According to v2-sregTM, hexagonal lanthanum tantalum silicide LaTaSi3 (P6_3/mmc) has an electronic DOS in a window of about ±0.2 eV centered on the Fermi energy of 0.441 states/eV per atom.

According to AM05, Zn4OTe3 (P-43m) (+1.5% biaxial strain in the (001) plane) (remark: doubtful) has an electronic DOS in a window of about ±0.2 eV centered on the Fermi energy of 0.220 states/eV per atom.

According to HSE06, tetragonal Ta3Ga intermetallic (P4/mmm) has an electronic DOS in a window of about ±0.2 eV centered on the Fermi energy of 0.436 states/eV per atom.

According to r²SCAN, Zr4C2SbTe (P-6m2) (remark: doubtful: the average over energy may be far from the value at the Fermi level itself, and can even change the other way) has an electronic DOS in a window of about ±0.2 eV centered on the Fermi energy of 0.361 states/eV per atom.

At the r²SCAN level, CaPd3ZnAl (P2/m) (on the lattice of CaNi3ZnAl) shows an electronic DOS in a window of about ±0.2 eV centered on the Fermi energy of 0.357 states/eV per atom.

At the r²SCAN level, tetragonal YScGa intermetallic (P4/nmm) shows an electronic DOS in a window of about ±0.2 eV centered on the Fermi energy of 1.168 states/eV per atom, an unscreened plasma energy averaged over polarisation directions of 2.298 eV, a bare in-plane plasma frequency ω_p,ab of 2.561 eV, a Drude plasma energy ħω_p along the c axis of 1.651 eV, a ρ × λ (directional average) of 22.70 10⁻¹⁶ Ω m² and a bulk resistivity × MFP, basal plane of 18.36 10⁻¹⁶ Ω m².

At the PBEsol level, L12 TiCo3 (Pm-3m) (-3.6% biaxial strain in the (111) plane) shows an electronic DOS in a window of about ±0.2 eV centered on the Fermi energy of 1.298 states/eV per atom, a mean Fermi speed of 2.481 10⁵ m/s, a spin polarisation near the Fermi level of -10.86 % and a largest local spin magnetic moment μ_spin of 0.102 μ_B.

At the LDA level, MnFe2Si (Fm-3m) (-1.6% biaxial strain in the (110) plane) shows an electronic DOS in a window of about ±0.2 eV centered on the Fermi energy of 0.991 states/eV per atom, a mean Fermi speed of 1.363 10⁵ m/s, a spin polarisation near the Fermi level of 95.50 % and a largest local spin magnetic moment μ_spin of 2.238 μ_B.

At the WC level, cubic titanium nitride Ti4N (Pm-3m) (constrained to the Zr4N lattice) shows an electronic DOS in a window of about ±0.2 eV centered on the Fermi energy of 1.363 states/eV per atom and a largest local spin magnetic moment μ_spin of 0.004 μ_B.

At the AM05 level, ScPtPd2 (P4/mmm) (at 15 GPa) shows an electronic DOS in a window of about ±0.2 eV centered on the Fermi energy of 0.718 states/eV per atom and a mean Fermi speed of 3.713 10⁵ m/s.

At the PBEsol level, trigonal Ga1 In2 N1 Sb2 (P3m1) shows an electronic DOS in a window of about ±0.2 eV centered on the Fermi energy of 0.234 states/eV per atom, a Voigt–Reuss–Hill shear modulus of 21.25 GPa, a Hill Young's modulus E_H of 56.57 GPa, a C11 of 81.31 GPa, a C12 of 40.07 GPa and a C13 of 37.96 GPa.

According to HSE06+D3(BJ), trigonal Hf3 S1 Se4 Te1 (P3m1) (uniaxially strained by +1% along [11-20]) has an electronic DOS in a window of about ±0.2 eV centered on the Fermi energy of 0.110 states/eV per atom, an energy relative to the unstrained structure of 0.875 meV/atom and a uniaxial stress (+ tensile, − compressive) of 1.152 GPa.